compound & symmetry & system & functional & remark & result \\
\hline
α-cristobalite SiO2(101) surface with 4.9 single silanol groups/nm² & - & reaction O-SiH3* + iPrOH → O-SiH2(OiPr)* + H2 (co-reactant's ligand exchange; following O-H* + SiH3(NiPr2) → O-SiH3* + HNiPr2; the grafted Si is bonded to one O of the surface), 1.63 nm² cell & transition-state theory on rev-vdW-DF2//r2SCAN+rVV10 & r2SCAN+rVV10 missed its lab check on barriers; a higher saddle may lie on the way & log_10 k(300 °C) for barrier crossing by the adsorbed reactant (k in s⁻¹) 1.0; log_10 k(400 °C) for barrier crossing by the adsorbed reactant (k in s⁻¹) 2.5 \\
reaction Ru(dmpd)2* → Ru(CH3C(CH)CHC(CH2)CH3)(dmpd)* + H* on Ru(10-15) precovered with 5.9 O per nm² & - & 1.69 nm² cell, dmpd: 2,4-dimethylpentadienyl & r2SCAN+rVV10//rev-vdW-DF2 & the same calculation in rev-vdW-DF2 missed its lab check on clean surfaces' barriers; the layer rearranges into a higher form than its reference, and a lower one may exist; the search may have missed a lower arrangement of the layer & intrinsic activation energy of the surface step, from the adsorbed reactant 0.47 eV; saddle-point energy with respect to the gaseous reactant -2.91 eV \\
α-Al2O3(0001), hydroxylated, 15.3 bridging OH groups/nm² & - & reaction O-H* + Ni(acac)2 → O-Ni(acac)* + Hacac (first ligand exchange), 1.37 nm² cell & r2SCAN+rVV10 & this method missed its lab check on barriers; a spin crossing wasn't calculated & TS energy vs. separated reactants -0.69 eV; Ea,rev (from adsorbed products) 0.31 eV \\
homogeneous gas reaction MoOCl3 + SiCl3 → MoOCl2 + SiCl4 (abstraction route) & - & - & ωB97M-V//ωB97X-D3(BJ) & - & κ_Eck at 100 °C for the highest-lying TS 1; κ_Eck at 200 °C for the highest-lying TS 1; κ_Eck at 300 °C for the highest-lying TS 1; κ_Eck at 400 °C for the highest-lying TS 1 \\
W vacancy near the amorphous HfO2/monolayer WSe2 interface & - & 3.2 Å into the monolayer WSe2 from interface 1, at a site bonded to 6 Se & HSE06+D3(BJ) & one site in one model; a metastable level; the carrier is trapped on other atoms nearby; the defect moves or rebonds away from this site; this method missed its lab check; includes rebonding & vertical charge transition level (0 → -1, at the charge-0 geometry) above the valence band edge of monolayer WSe2 1.41 eV; reorganization energy in the final charge state, q = 0 → -1 0.91 eV; vertical charge transition level (-1 → 0, at the charge--1 geometry) above the valence band edge of monolayer WSe2 0.17 eV; reorganization energy in the final charge state, q = -1 → 0 0.33 eV; mass-weighted displacement ΔQ between charge states 0 and -1 18.6 amu^½ Å \\
NH2- and NH-covered beta-phase Si3N4(0001) (6.0 and 6.0 per nm², respectively) & - & C atom (in C4H10O2Sb; bonded to 3 H and C; one of 2 alike) of the adsorbed product of the step N-H* + Sb(OEt)3 → N-Sb(OEt)2* + EtOH, coverage 0.67 per nm² & r2SCAN+rVV10 & the product may have lower forms & length of the C–H bond 1.09 angstrom; bond length d(C-C) 1.51 angstrom; vertical distance above the highest heavy atom of the adsorbate-free surface 2.8 angstrom \\
MoP (molybdenum phosphide) & P-6m2 & WC-type structure, in shear on (0001) along [1-100], other stresses relaxed & PBEsol & - & τ_true at shear strain γ = 21% 22.4 GPa \\
amorphous phase of In-Ga-Zn-O with 5:1:6 cation stoichiometry & - & O atom (bonded to 2 In and 2 Zn; 3.28 Å from the defect) at an O vacancy (charge 0; the missing O was bonded to 2 In and 2 Zn; nearest metals In at 1.6 Å, In at 1.9 Å, Zn at 2.3 Å, Zn at 2.7 Å and Zn at 2.9 Å) & r²SCAN & not checked against measurements; a learned potential made the glass; with the core hole its sign may differ & O 1s binding energy shift in the initial-state approximation, relative to the O mean in the pristine film -0.22 eV; ΔEB(O 1s, initial state) with respect to the same site in the defect-free cell -0.30 eV \\
ZnInGaO4 (indium gallium zinc oxide) & R3m & Ba substituting for In, ordered model, charge -1 & PBEsol & its small supercell probably lowers the symmetry & on-site IFC of Ba (softest axis) 5.2 eV/Å²; on-site force constant of Ba along the intermediate principal axis 13.7 eV/Å²; Ba self-force constant along the stiffest principal axis 13.7 eV/Å² \\
A-lanthanum oxide & - & Ge substituting for La neighboring Y substituting for La, charge -3 & r²SCAN & such values missed their lab check, which had only other elements & La 3d XPS binding energy shift from the pristine host (initial-state approximation, one atom 2.9 Å away from the defect center) -0.19 eV; La 3d XPS binding energy shift from the pristine host (initial-state approximation, one atom 3.1 Å away from the defect center) -0.53 eV; La 3d XPS binding energy shift from the pristine host (initial-state approximation, one atom 4.5 Å away from the defect center) -0.67 eV; La 3d XPS binding energy shift from the pristine host (initial-state approximation, one atom 4.6 Å away from the defect center) -0.56 eV; La 3d XPS binding energy shift from the pristine host (initial-state approximation, one atom 4.9 Å away from the defect center) -0.01 eV; La 3d XPS binding energy shift from the pristine host (initial-state approximation, one atom 5.0 Å away from the defect center) -0.40 eV \\
the reaction CHCHCCH(O)CH2CH2CC* + O* → CCHCCH(O)CH2CH2CC* + OH* on Ir(100) & - & - & r2SCAN+rVV10//rev-vdW-DF2 & the same calculation in rev-vdW-DF2 missed its lab check & ETS − EIS, with the reactants adsorbed separately as the initial state 0.85 eV \\
interfacial O-vacancy–2H complex at the Al2O3/In0.5Ga0.5As(001) interface with As termination & - & 1.0 Å into the amorphous Al2O3 from interface 1, the upper As-terminated (001) face of In0.5Ga0.5As against Al2O3 & r²SCAN & one site in one model; one charge is only metastable; the passivant doesn't stay bonded at the defect; includes a wider rearrangement of the stack; the same calculation in HSE06 missed its lab check & trap energy ET − EV for the +2/0 transition, with respect to the In0.5Ga0.5As valence band -1.07 eV \\
hydrogenated a-C containing 36 atom % H (C96H54 supercell) & - & one CO2 molecule, at one cell's bottleneck, in a ring of 23 C atoms, centred 1.52 Å from the nearest atom of the undisturbed glass, closest contact O to H 1.83 Å & transition-state theory on r2SCAN+rVV10 & not checked against measurements; the glass is a bond-switching model; may hold only below about 10^4 Pa; for the intact gas, which may also react with the glass; uncertain by an order of magnitude or more; a real film may be far more permeable & base-10 logarithm of the gas permeability of that cell in mol/(m·s·Pa) at 25 °C in the dilute limit -49.9 \\
Si (silicon) & - & Se at a substitutional site neighboring Ni in an interstitial position, charge 0 & r²SCAN & such values missed their lab check; one k-point can split like atoms by about 0.3 eV; the frozen core may make Si's shifts 10 to 20% too large & Si 2p XPS binding energy shift from the pristine host (initial-state approximation, one atom 1.9 Å away from the defect center) 0.42 eV; Si 2p XPS binding energy shift from the pristine host (initial-state approximation, one atom 2.3 Å away from the defect center) 0.54 eV; initial-state chemical shift of the Si 2p binding energy with respect to the defect-free host, averaged over 2 atoms located 2.9 Å from the center of the defect 0.09 eV; initial-state chemical shift of the Si 2p binding energy with respect to the defect-free host, averaged over 2 atoms located 3.2 Å from the center of the defect 0.08 eV; initial-state chemical shift of the Si 2p binding energy with respect to the defect-free host, averaged over 2 atoms located 3.3 Å from the center of the defect 0.08 eV; Si 2p XPS binding energy shift from the pristine host (initial-state approximation, one atom 3.6 Å away from the defect center) 0.62 eV \\
gas-phase Si2H6 activation by RhCl3 through oxidative addition to yield Rh(SiH3)2Cl3 & - & - & transition-state theory with Eckart tunneling on PBE0-D3(BJ)//ωB97X-D3(BJ) & the same calculation in ωB97M-V missed its lab check on rates; in ωB97M-V at 300 °C it's limited by collisions, so only an upper bound; a ground state's spin is unsure; one step's saddle wasn't found in DFT; needs a change of spin, so may be far slower; overstated, as the saddle lies below the reactants; may be far slower at low pressure; a path in another spin may be far faster & log10 of the high-pressure rate constant k∞ (cm³ molecule⁻¹ s⁻¹) on the triplet potential energy surface at T = 100 °C -9.5; log10 of the high-pressure rate constant k∞ (cm³ molecule⁻¹ s⁻¹) on the triplet potential energy surface at T = 200 °C -9.4; log10 of the high-pressure rate constant k∞ (cm³ molecule⁻¹ s⁻¹) on the triplet potential energy surface at T = 300 °C -9.4; log10 of the high-pressure rate constant k∞ (cm³ molecule⁻¹ s⁻¹) on the triplet potential energy surface at T = 400 °C -9.4 \\
AlN(10-10) passivated with one OH group on every outermost Al and one H atom on every outermost N & - & band of the O-H stretch of hydrogen-bonded OH bonded to Al and Hf (one mode per cell) at the reacting site after the step O-H* + Hf(NMe2)4 → O-Hf(NMe2)3* + HNMe2, 0.9 nm² cell & PBEsol & the product may have lower forms & mean bond distance of the stretching bonds 0.992 angstrom \\
a-GaZnO (Ga:Zn = 2:1) & - & O atom (bonded to 3 Ga; 3.39 Å from the defect) at interstitial H (charge -1; as a hydroxyl; nearest metals Ga at 2.4 Å, Ga at 2.4 Å, Ga at 2.6 Å, Ga at 2.9 Å and Ga at 3.0 Å) & r²SCAN & not checked against measurements; a learned potential made the glass; metals trap two of the electrons; includes a lasting rearrangement of the glass; without the cell's charged background, about 0.2 eV higher per unit of positive charge; with the core hole its sign may differ & O 1s binding energy shift in the initial-state approximation, relative to the O mean in the pristine film 0.39 eV; ΔEB(O 1s, initial state) with respect to the same site in the defect-free cell -0.08 eV \\
gas-phase protolysis NbCp(CO)4 + HI → NbI(CO)4 + CpH & - & - & ωB97X-D3(BJ) & - & singlet TS entropy relative to isolated reactants (T = 298 K, p = 1 bar) -159.5 J/(mol K); ZPVE term in the enthalpy barrier for the singlet channel with respect to infinitely separated reactants 1.3 kJ/mol \\
CH3CHCH adsorbed on Al/Cu-terminated η2-CuAl(001) (axes b < c < a) & - & - & rev-vdW-DF2 & - & Bader charge on the adsorbate (net) -0.90 e; ΔΦ (after minus before adsorption) at one adsorbate per 1.23 nm² -0.25 eV; highest harmonic vibrational frequency of the adsorbate 3013 cm⁻¹ \\
Mn in place of Ti paired with a vacancy of O at the head-to-tail 90° domain wall on (101) in tetragonal PbTiO3 & - & charge 0, defect at (0.5, 0.5, 0.5) and (0.5, 0.5, 1) of the non-polar parent's cell, one defect per 89 Å² of wall & r2SCAN on r2SCAN+rVV10 geometries & not checked against measurements & binding energy of the defect to the domain wall, positive for attraction 0.072 eV; defect energy offset between the two domains, magnitude 0.751 eV \\
gaseous CrO2(NMe2)2 & - & name: bis(dimethylamido)dioxochromium & ωB97M-V//ωB97X-D3(BJ) & not checked against measurements; the double hybrid and the other functionals disagree & electron affinity (vertical) 1.35 eV; adiabatic electron affinity Eea 2.25 eV; vertical detachment energy of the anion 2.89 eV \\
hydroxylated monoclinic HfO2(-111), with 2.3 terminal OH and 2.3 bridging OH per nm² & - & Cl atom (bonded to Hf of the surface; accepting an H bond from O) of reacted SiMeCl3 (split into CH3Cl2Si (on Hf and O) and Cl (on Hf)), coverage 0.76 per nm² & r2SCAN on r2SCAN+rVV10 geometries & other products may be lower & ground-state partial charge on Cl from Bader analysis -0.70 e; Bader charge of Cl with the core hole (hole charge included) 0.05 e; core-hole-induced increase in the adsorbate's Bader electron count (overestimates CT) 0.22 \\
bare (001)-oriented monoclinic WO3 surface & - & ordered monolayer of the carboxylic acid C8H8O2 (R-COOH → RCOO* + H*, R = benzyl, H* on a surface anion), 3.69 molecules per nm², 2 per cell & rev-vdW-DF2 & this kind of calculation missed its lab check; such changes were mostly too negative; protons moved, so the layer isn't quite the equation's product & vacuum level shift ΔE_vac on coating, excluding band bending -2.08 eV \\
AlP (F-43m) with Mg on 6.25% of the Al sites (1.5×10²¹ cm⁻³) & - & periodic array of neutral dopants, at the undoped r2SCAN lattice, no spin-orbit coupling & TASK on r2SCAN geometries & not checked against measurements & relative band velocity at EF (doped/undoped, with the dopant-array band-folding correction) 0.90; fraction of spectral weight remaining in the unfolded band at the Fermi surface (FS) 72 %; Mg character of the band at the Fermi surface 1.5 %; projected weight of the undoped band on the atom to be replaced, at the Fermi surface 1.0 % \\
thermal ALD of Rh on Rh(100) from [RhCl(PF3)2]2, then Si2H6 & - & doses: 10 Pa for 2 s then 100 Pa for 10 s, with 5 s purges & a mean-field microkinetic model on optB88-vdW//rev-vdW-DF2 (worse than guessing on published processes) & this model missed its lab check; some by-products' volatility is assumed; self-limited growth, with solid Rh2Si favoured & net per-cycle Rh growth at 200 °C 28 atoms/nm²; net per-cycle Rh growth at 300 °C 23 atoms/nm² \\
Hf(NH3)I on the Hf/N-terminated (100) surface of HfN & - & - & r2SCAN+rVV10//rev-vdW-DF2 & the same calculation in rev-vdW-DF2 missed its lab check & formation energy referenced to solid Hf and gas-phase HI, NH3 and H2 -2.44 eV \\
isolated Sb adatom on Al(100) & - & - & RPBE & not checked against measurements & adatom binding energy relative to the free atom (negative = bound) -3.216 eV \\
amorphous In-Ga-Zn oxide (In:Ga:Zn = 3:1:1) & - & O atom (bonded to 4 In; 3.57 Å from the defect) at an O vacancy with one H 2.2 Å away (charge -1; as H on metal; the missing O was bonded to 4 In; the metals nearest to the vacant site are In at 1.8 Å, In at 2.0 Å, In at 2.4 Å, In at 2.6 Å and In at 3.7 Å) & LAK on r2SCAN geometries & such values missed their lab check; a learned potential made the glass; it may ionize in a larger cell; metals trap two of the electrons, and in HSE06 such forms are almost never as stable as charge +1 & ¹⁷O quadrupole coupling C_Q (eQV_zz/h) -1.83 MHz \\
quartz-type germanium dioxide & - & Au in an interstitial position, in the lowest form on its migration path & r²SCAN & a rival form or path lies close; not checked against measurements & lowest of the three principal elastic dipole components, charge +1, Fermi level pinned to the VBM (positive = lattice dilation) 3.5 eV; middle eigenvalue of the elastic dipole tensor, charge state +1, EF at the valence band maximum (positive for lattice expansion) 4.6 eV; maximum principal elastic dipole, charge +1, EF − E_VBM = 0 (positive for expansion) 7.6 eV \\
decomposition of HCHO* to CH2* + O* over Mo(110) in the presence of coadsorbed cyclopentadienyl (Cp) at 2.3 nm⁻² & - & 1.75 nm² cell & harmonic transition-state theory on r2SCAN+rVV10//rev-vdW-DF2 & the same calculation in rev-vdW-DF2 missed its lab check on clean surfaces' barriers & log10 of the rate constant of the forward reaction in s⁻¹ at 200 °C 7.8; log10 of the rate constant of the forward reaction in s⁻¹ at 300 °C 8.7; log10 of the rate constant of the forward reaction in s⁻¹ at 400 °C 9.4; log10(k_rev/s⁻¹) at 300 °C, per site at unit coverages -7.5 \\
bixbyite indium oxide & Ia-3 & Na substituting for In, C2-symmetric In site, charge -2 & HSE06 & - & on-site IFC of Na (softest axis) 3.5 eV/Å²; on-site force constant of Na along the intermediate principal axis 5.3 eV/Å²; Na self-force constant along the stiffest principal axis 6.2 eV/Å² \\
wurtzite GaN & P63mc & Be on Ga's site next to a vacancy of Ga, net spin 2 μB at charge 0 and 3 μB at charge -1 & HSE06 & the same atoms are lower as another defect; may be a broken-symmetry spin state; the spin is unsure; such values missed their lab check & Franck–Condon energy EFC in final charge state 0, from the ground-state geometry of initial charge state -1 0.57 eV; Huang–Rhys S of the final charge state 0 after a vertical transition at the geometry of charge state -1 15; effective vibrational energy ħΩ of the charge 0 state along the 0/-1 configuration coordinate 33 meV; Franck–Condon energy EFC in final charge state -1, from the ground-state geometry of initial charge state 0 0.43 eV; Huang–Rhys S of the final charge state -1 after a vertical transition at the geometry of charge state 0 11; effective vibrational energy ħΩ of the charge -1 state along the 0/-1 configuration coordinate 30 meV \\